Simulation summary

compound & space group & method & remark & result \\
\hline
Mo$_{2}$N & P6$_{3}$/mmc & r2SCAN meta-GGA & - & partial DOS of Mo 4d states at E$_{F}$ per eV and Mo atom 1.11; partial DOS of N 2p states at E$_{F}$ per eV and N atom 0.10 \\
CuZnSn2As4 & I-4 & r2SCAN+rVV10 & - & principal component of the electric field gradient at the copper site 0.25 ×10²¹ V/m²; EFG asymmetry parameter η at the Cu site 0.00; magnitude of the Cu quadrupole coupling constant 1.31 MHz; highest-frequency Cu NQR line 0.655 MHz; principal component of the electric field gradient at the zinc site -0.37 ×10²¹ V/m²; EFG asymmetry parameter η at the Zn site 0.00 \\
rock-salt DySb & - & r2SCAN+rVV10 & - & color coordinate L* 68; CIELAB a* 0.00; yellowness (b*) 1; chroma in the CIE L*a*b* colour space 1 \\
Ti4MnRh3 & P4/mmm & r2SCAN meta-GGA & - & first-neighbor distance r(Ti–Mn) 2.55 Å; first-neighbor distance r(Ti–Rh) 2.67 Å \\
C$_{34}$H$_{32}$N$_{4}$O$_{8}$Zn$_{2}$ & P$\bar{1}$ & r2SCAN+rVV10 & - & enthalpy of formation -0.26 eV/atom \\
V$_{3}$Mn$_{3}$Si$_{2}$ & R32 & r2SCAN meta-GGA & - & average spin moment per V atom including induced moments 0.82 μB; average spin moment per Mn atom including induced moments 1.67 μB \\
RbNaAgP & P2$_{1}$/m & r2SCAN+rVV10 & - & Rb 4p orbital occupancy per atom 6.0; occupied Rb 4p band center relative to the valence band maximum -11.86 eV; Ag 4d orbital occupancy per atom 9.8; occupied Ag 4d band center relative to the valence band maximum -4.28 eV; P 3p orbital occupancy per atom 4.5; occupied P 3p band center relative to the valence band maximum -1.29 eV \\
Y$_{3}$GeN$_{2}$ & P6$_{3}$/mmc & r2SCAN meta-GGA & metallic, and in good metals electrons carry most of the heat & bulk/shear modulus ratio 1.52; longitudinal wave velocity 6.38 km s⁻¹; shear sound velocity 3.78 km s⁻¹; Debye-averaged speed of sound 4.19 km s⁻¹; Debye temperature θ$_{D}$ 479 K; κ$_{L}$,min 1.1 W/(m K) \\
O4 Se3 Tc1 & Pm & r2SCAN+rVV10 & - & effective electron mass in the b direction 0.26 m_e; conduction-band effective mass along c 1.5 m_e \\
Li$_{3}$SmBi$_{2}$S$_{6}$ & C2/m & HSE06 hybrid DFT & 4f levels left out & theoretical band gap 2.69 eV \\
Au3In2Sn & Immm & r2SCAN meta-GGA & - & partial DOS of Au 5d states at E$_{F}$ per eV and Au atom 0.074; partial DOS of In 5s states at E$_{F}$ per eV and In atom 0.13; partial DOS of In 5p states at E$_{F}$ per eV and In atom 0.37; partial DOS of Sn 5s states at E$_{F}$ per eV and Sn atom 0.086; partial DOS of Sn 5p states at E$_{F}$ per eV and Sn atom 0.57 \\
Na3NdPm2Te6 & C2/m & r2SCAN+rVV10 shifted to the HSE06 gap & - & refractive index n (λ → ∞) 2.65; electronic part of the relative permittivity (ε$_{el}$) 7.02; real part of the complex refractive index at 589 nm 3.05; Δn(λ → ∞) 0.173; Δn(589 nm) 0.327; direct absorption onset at α = 1 μm⁻¹ 2.69 eV \\